formula & symmetry & case & theory & remark & result \\
\hline
YCoAl5 & P4/mmm & neutral Al-on-Co antisite, 28-atom cell & PBEsol & - & density of states within about 0.4 eV of the Fermi level 0.339 states/eV per atom \\
orthorhombic In₈La₂Rh & Cmmm, No. 65 & Hg(In) center (site 1 of 3), on 1 of 24 sublattice sites & HSE06 & - & density of states within about 0.4 eV of the Fermi level 0.336 states/eV per atom \\
orthorhombic LaPdZn & Pnma, No. 62 & - & rev-vdW-DF2 & - & density of states within about 0.4 eV of the Fermi level 0.647 states/eV per atom \\
Ga4N3As & Pmn21 & neutral Ga vacancy (site 2 of 4), 32-atom cell & HSE06 & - & density of states within about 0.4 eV of the Fermi level 0.201 states/eV per atom \\
Fe5CoPd2Pt2 & Pmm2 & - & r2SCAN & - & density of states within about 0.4 eV of the Fermi level 0.697 states/eV per atom; spin polarisation near the Fermi level -65.41 %; largest spin moment on one atom 3.321 μB; energy of mixing from Fe5CoPt4 and Fe5CoPd4 in the Pmmm structure -4.207 meV/atom \\
orthorhombic Si₄Y₃ & Cmcm, No. 63 & - & HSE06 & - & density of states within about 0.4 eV of the Fermi level 0.286 states/eV per atom \\
tetragonal Fe₂P₄Sr & I4/mmm, No. 139 & S(P) center, on 1 of 16 sublattice sites & PBEsol & - & density of states within about 0.4 eV of the Fermi level 0.562 states/eV per atom \\
mitrofanovite Pt3Te4 & R-3m & - & r2SCAN & - & density of states within about 0.4 eV of the Fermi level 0.316 states/eV per atom \\
Ta3W2Mo & Cmmm & - & PBEsol & - & density of states within about 0.4 eV of the Fermi level 0.711 states/eV per atom \\
cubic NTi₄ & Pm3̄m, No. 221 & - & optPBE-vdW & - & density of states within about 0.4 eV of the Fermi level 1.039 states/eV per atom; shear modulus (Hill average) 80.57 GPa; Young's modulus (Hill average) 206.2 GPa; elastic constant C11 253.0 GPa; elastic constant C12 107.3 GPa; elastic constant C44 86.17 GPa \\
tetragonal Pd₆WZn & P4/mmm, No. 123 & Pd(W)[0] center, 32 atoms/cell & PBEsol & - & density of states within about 0.4 eV of the Fermi level 0.676 states/eV per atom \\
Mn5Si3-type Si₃Y₅ & - & Lu(Y) center (15-fold site), on 1 of 20 sublattice sites & r2SCAN+SOC & - & density of states within about 0.4 eV of the Fermi level 0.557 states/eV per atom \\
tetragonal Mg₂Rh & I4/mcm, No. 140 & Li(Mg) center, on 1 of 16 sublattice sites & r2SCAN & - & density of states within about 0.4 eV of the Fermi level 0.419 states/eV per atom \\
tetragonal As₃Ir₄La₂Mn & P4̄m2, No. 115 & - & vdW-DF-C09 & not the ground state & density of states within about 0.4 eV of the Fermi level 0.600 states/eV per atom; spin polarisation near the Fermi level -5.73 %; largest spin moment on one atom 3.388 μB \\
tetragonal Ge₂LaMgRh & I4̄m2, No. 119 & Ba(La) center, on 1 of 5 sublattice sites & r2SCAN+SOC & - & density of states within about 0.4 eV of the Fermi level 0.540 states/eV per atom \\
MgAg2Zn & Fm-3m & Ga substituting for Mg, 1 in 8 & HSE06 & - & density of states within about 0.4 eV of the Fermi level 0.234 states/eV per atom \\
orthorhombic PdTi₅ & Cmmm, No. 65 & - & HISS & - & density of states within about 0.4 eV of the Fermi level 0.704 states/eV per atom; shear modulus (Hill average) 63.33 GPa; Young's modulus (Hill average) 165.2 GPa; Poisson's ratio (Hill average) 0.304 \\
orthorhombic Ga₃Ir₄La₂Sc & C222, No. 21 & Pd(Ir) center (site 3 of 3), on 1 of 12 sublattice sites & PBEsol & - & density of states within about 0.4 eV of the Fermi level 0.585 states/eV per atom \\
tetragonal CaCo₄P₂ & P4₂/mnm, No. 136 & Y(Ca) center, on 1 of 4 sublattice sites & HISS & - & density of states within about 0.4 eV of the Fermi level 0.425 states/eV per atom \\
Mg3Hf2TaN6 & C2/m & - & r2SCAN+rVV10 & - & density of states within about 0.4 eV of the Fermi level 0.159 states/eV per atom \\
MoSi2-type AlAu₂ & - & Fe(Al) center, on 1 of 9 sublattice sites & r2SCAN+rVV10 & - & density of states within about 0.4 eV of the Fermi level 0.248 states/eV per atom; spin polarisation near the Fermi level -7.52 %; net spin moment of the cell 3.679 μB; largest spin moment on one atom 3.368 μB \\
tetragonal AgCu₆Pt & P4/mmm, No. 123 & Au(Ag) center, on 1 of 4 sublattice sites & rev-vdW-DF2 & - & density of states within about 0.4 eV of the Fermi level 0.290 states/eV per atom \\
Cu3Sn & P63/mmc & W substituting for Cu, 1 in 18 & PBEsol & - & density of states within about 0.4 eV of the Fermi level 0.359 states/eV per atom \\
MgCu2-type Fe₂Yb & - & v(Yb)[0] center, 24 atoms/cell & PBEsol+SOC & doubtful & density of states within about 0.4 eV of the Fermi level 1.293 states/eV per atom \\
orthorhombic CoHfSi & Pnma, No. 62 & Hf(Co)[0] center, 24 atoms/cell & r2SCAN+rVV10 & - & density of states within about 0.4 eV of the Fermi level 0.631 states/eV per atom \\
hexagonal OZr₃ & P6₃22, No. 182 & Pb(Zr) center, on 1 of 18 sublattice sites & vdW-DF2 & - & density of states within about 0.4 eV of the Fermi level 0.715 states/eV per atom \\
monoclinic Ge₄Pd₇PtSi₄ & Cm, No. 8 & pair in the close arrangement & HSE06 & - & density of states within about 0.4 eV of the Fermi level 0.211 states/eV per atom \\
monoclinic Mo₃NbS₄Se₄ & Cm, No. 8 & - & LDA & - & density of states within about 0.4 eV of the Fermi level 0.332 states/eV per atom \\
YAg5Al7 & C2 & Cd substituting for Al (next to 6 Ag, 7 Al and 1 Y), 1 in 14 & PBEsol & - & density of states within about 0.4 eV of the Fermi level 0.257 states/eV per atom \\
orthorhombic CuIr & Pmmn, No. 59 & - & TM & - & density of states within about 0.4 eV of the Fermi level 0.878 states/eV per atom \\
hexagonal As₃Rh₆SbSr & P6̄m2, No. 187 & As(Rh)[0] center (4-fold site), 33 atoms/cell & HSE06 & - & density of states within about 0.4 eV of the Fermi level 0.374 states/eV per atom \\
tetragonal VZn₈ & I4/mmm, No. 139 & - & HSE06 & - & density of states within about 0.4 eV of the Fermi level 0.283 states/eV per atom; spin polarisation near the Fermi level 5.32 %; largest spin moment on one atom 2.323 μB \\